{"compound": "BaSbO2Cl", "space_group": "Cmcm, No. 63", "system": "(100)-oriented surface, 8.7 Å thick film", "method": "MACE-MPA-0+D3(BJ) (machine-learned potential)", "surface energy γ [J/m2]": 0.93}